First-principles data

[r2SCAN+rVV10 shifted to the HSE06 gap] AgCaSTe₂Y (space group Cmcm, orthorhombic): computed optical absorption onset relative to E_g = 0.55 eV, absorption threshold for vertical transitions at α = 10 μm⁻¹ = 2.84 eV, direct absorption coefficient at 589 nm = 1.7 per μm, ideal solar cell efficiency for a 0.5 μm thick absorber with direct absorption only = 15.5 %
[r2SCAN+rVV10 shifted to the HSE06 gap] AsCdI₃Zn₂ (space group Pm, monoclinic): computed optical absorption onset relative to E_g = 0.11 eV, absorption threshold for vertical transitions at α = 10 μm⁻¹ = 3.34 eV, direct absorption coefficient at 589 nm = 0.00 per μm, ideal solar cell efficiency for a 0.5 μm thick absorber with direct absorption only = 13.4 %
[r2SCAN shifted to the HSE06 gap] AgF₆Na₂Tl (space group R3, rhombohedral): computed optical absorption onset relative to E_g = 0.30 eV, absorption threshold for vertical transitions at α = 10 μm⁻¹ = 3.84 eV, direct absorption coefficient at 589 nm = 0.00 per μm, ideal solar cell efficiency for a 0.5 μm thick absorber with direct absorption only = 4.8 %
[r2SCAN+rVV10 shifted to the HSE06 gap] Br₅IRb₂Sn (space group I4mm, tetragonal): computed optical absorption onset relative to E_g = 0.39 eV, absorption threshold for vertical transitions at α = 10 μm⁻¹ = 3.60 eV, direct absorption coefficient at 589 nm = 0.86 per μm, ideal solar cell efficiency for a 0.5 μm thick absorber with direct absorption only = 17.5 %